DFT results

β-gallium oxide (C2/m, #12), N–Zn defect pair (N_O–Zn_Ga), charge +3, spin 1/2, on the Ga site with 4 O at a mean 1.84 Å and the O site with 3 Ga at a mean 1.91 Å, about Cs symmetry, nucleus: Ga with 4 O at 1.78 to 1.97 Å, 2.64 Å from the atom with the most spin, mean of 2 alike | DD-PBE0 on HSE06 geometries | quadrupole coupling eQVzz/h of ⁶⁹Ga 46.1 MHz | net spin on the atom (in its Voronoi cell) 0.011 electrons
wurtzite GaN (P63mc), Sc on Ga's site next to interstitial N, charge +2, spin 1/2, about Cs symmetry, nucleus: Ga with 3 N at 1.87 Å, 2.56 Å from the atom with the most spin | HSE06 hybrid DFT | quadrupole coupling eQVzz/h of ⁶⁹Ga 108 MHz | field-gradient asymmetry η 0.05 | net spin on the atom (in its Voronoi cell) -0.001 electrons | net p spin on the atom (in its PAW sphere) -0.001 electrons